Calculations on triclinic C46H44N6O2 (P-1) with rVV10 yield an energy of formation of -0.10 eV/atom. With AM05, we obtain for tetragonal Hf2Ir2Zn intermetallic (P4/mbm) (remark: doubtful: it includes the strain energy of another functional's geometry) an energy of formation of -0.61 eV/atom. With rev-vdW-DF2, we obtain for trigonal S3 Se3 Sn1 Ti2 (P3m1) an energy of formation of -0.98 eV/atom. With DFT-HSE06, we obtain for orthorhombic Mg5 S1 Se4 (Immm) an energy of formation of -1.43 eV/atom. With r2SCAN+D3(BJ), we obtain for triclinic C12H4F4At2O2 (P-1) an energy of formation of -0.40 eV/atom. With PBEsol+D3, we obtain for K2HgSiTe4 (I-42m) (remark: doubtful: it includes the strain energy of another functional's geometry) an energy of formation of -0.52 eV/atom. With DFT-PBEsol, we obtain for cubic TiNi4Au intermetallic (F-43m) an energy of formation of -0.34 eV/atom. Calculations on FePtCo14 (Amm2) with PET-OMat-S (machine-learned potential) yield an energy of formation of -0.01 eV/atom. With DFT-PBEsol, we obtain for tetragonal As1 Cu2 Na1 Se4 (P-42m) an energy of formation of -0.18 eV/atom. With DFT-HSE06, we obtain for cubic Ba2SrUO6 (barium strontium uranium oxide) (Fm-3m) an energy of formation of -3.14 eV/atom. In the lab, Ba2SrUO6 (perovskite type) shows a formation enthalpy of -3257.3 kJ/mol (298.15 K, solution calorimetry). Calculations on Sc6CuTeSe (P-62m) with PET-OMat-S (machine-learned potential) yield an energy of formation of -0.67 eV/atom. Calculations on Zr3Nb5Si8 (Pm) with WC yield an energy of formation of -0.76 eV/atom.